Computed values

crystal  functional  remark  result
hexagonal Tc (0001) on top of tetragonal ZnF2 (101)  r2SCAN+rVV10  this method failed a lab check: work of separation  work per unit area to separate the interface into two free surfaces 1.15 J/m^2
hexagonal Ru (10-10) on top of rhombohedral CdCl2 (0001)  r2SCAN+rVV10  this method failed a lab check: work of separation  work per unit area to separate the interface into two free surfaces 0.681 J/m^2
rock-salt MgO (100) on top of tetragonal InGaAs2 (100) [zincblende (110)], fit 2  r2SCAN+rVV10  -  work per unit area to separate the interface into two free surfaces 0.374 J/m^2; shortest nearest-neighbour distance across the interface 2.37 Å; interfacial dipole shift -0.843 eV
Fm-3m Au(100) on P21/c Ag2SiS3(001)  r2SCAN+rVV10  this method failed a lab check: work of separation  work per unit area to separate the interface into two free surfaces 1.03 J/m^2
P42/mnm MgF2(100) on P-421m AgYTe2(100)  r2SCAN+rVV10  -  work per unit area to separate the interface into two free surfaces 0.420 J/m^2; shortest nearest-neighbour distance across the interface 2.30 Å; interfacial dipole shift -0.632 eV
F-43m GaN(110) on Pna21 BeSiN2(010)  r2SCAN+rVV10  -  work per unit area to separate the interface into two free surfaces 1.83 J/m^2; shortest nearest-neighbour distance across the interface 1.80 Å; interfacial dipole shift 0.0311 eV
fcc Au (100) on top of rhombohedral NaYS2 (10-14), fit 2  r2SCAN+rVV10  this method failed a lab check: work of separation  work per unit area to separate the interface into two free surfaces 0.937 J/m^2
cubic ScSe (100) on top of orthorhombic SrRuO3 (010)  r2SCAN+rVV10  -  work per unit area to separate the interface into two free surfaces 4.66 J/m^2; shortest nearest-neighbour distance across the interface 1.98 Å; junction contact potential -1.81 eV
cubic CsF (100) on top of tetragonal BaO2 (001)  r2SCAN+rVV10  -  work per unit area to separate the interface into two free surfaces 0.321 J/m^2; shortest nearest-neighbour distance across the interface 2.65 Å; interfacial dipole shift -0.649 eV
P-3m1 PdTe2(0001) on P-3m1 MgI2(0001)  r2SCAN+rVV10  this method failed a lab check: work of separation  work per unit area to separate the interface into two free surfaces 0.250 J/m^2
fluorite CaF2 (110) on top of cubic InAs (110)  r2SCAN+rVV10  -  work per unit area to separate the interface into two free surfaces 0.325 J/m^2; shortest nearest-neighbour distance across the interface 2.18 Å; interfacial dipole shift -1.15 eV
cubic Rb2S (111) on top of cubic CdTe (110)  r2SCAN+rVV10  -  work per unit area to separate the interface into two free surfaces 0.160 J/m^2; shortest nearest-neighbour distance across the interface 3.67 Å; interfacial dipole shift -1.13 eV
delafossite PtCoO2 (01-12) on top of monoclinic ZrO2 (11-1)  r2SCAN+rVV10  this method failed a lab check: work of separation  work per unit area to separate the interface into two free surfaces 1.70 J/m^2
P3121 AlPO4(10-10) on Cmc21 Zn2PN3(100)  r2SCAN+rVV10  -  work per unit area to separate the interface into two free surfaces 0.356 J/m^2; shortest nearest-neighbour distance across the interface 2.02 Å; interfacial dipole shift -0.182 eV
tetragonal TmOI (001) on top of hexagonal ZnO (11-20)  r2SCAN+rVV10  -  work per unit area to separate the interface into two free surfaces 0.474 J/m^2; shortest nearest-neighbour distance across the interface 2.97 Å; interfacial dipole shift -1.06 eV
hexagonal ZnO (11-20) on top of tetragonal CuGaS2 (101)  r2SCAN+rVV10  -  work per unit area to separate the interface into two free surfaces 0.868 J/m^2; shortest nearest-neighbour distance across the interface 1.92 Å; interfacial dipole shift -0.526 eV